Calculated properties

## aqueous [SbF(OH)3]⁻ ion, seesaw, singlet
B3LYP-D4/C-PCM with 12 explicit outer waters results
average Sb–F bond length: 2.368 Å
d_avg(Sb–OH): 2.045 Å
number of hydrogen bonds donated to outer-sphere water molecules: 3
no. of H-bonds accepted from outer H₂O: 6

## [SbF2(OH)3]²⁻(aq), roughly square pyramidal, singlet
B3LYP-D4/C-PCM with 12 explicit outer waters results
remark: a species often fell apart among outer waters
average Sb–F bond length: 2.474 Å
d_avg(Sb–OH): 2.074 Å
number of hydrogen bonds donated to outer-sphere water molecules: 2
no. of H-bonds accepted from outer H₂O: 9